* H-passivated Si(111) (one H per top Si atom) in which 5.2 H/nm² have been swapped for Cl, removal of one surface atom as SiCl2(g), periodic surface cell, 1.15 nm² in area: RPBE//r2SCAN+rVV10 (remark: not checked against measurements; an upper bound) removal energy at the easiest site found, with any ligands taken from the surface 4.41 eV
* InP(110) surface carrying 10.9 adsorbed fluorine atoms per nm², with no adsorbates beforehand, removal of one surface atom as In(g), periodic surface cell, 1.47 nm² in area: HSE06//r2SCAN+rVV10 (remark: not checked against measurements; a rebuilt layer, which a real surface needn't reach; an upper bound) removal energy at the easiest site found, with any ligands taken from the surface 4.81 eV
* amorphous HfO2 with F (rearranged, 3.3 HF adsorbed per nm²), removal of one surface atom as HfF4(g), periodic surface cell, 1.20 nm² in area: r2SCAN+rVV10 (remark: not checked against measurements; a rebuilt layer, which a real surface needn't reach; an upper bound; one patch of a glass that a learned potential made) removal energy at the easiest site found, with any ligands taken from the surface 4.23 eV
* initially clean Ir(111) after adsorption of 3.9 Br atoms per nm², removal of one surface atom as IrBr3(g), periodic surface cell, 0.76 nm² in area: r2SCAN+rVV10 (remark: not checked against measurements; an upper bound) removal energy at the easiest site found, with any ligands taken from the surface 9.01 eV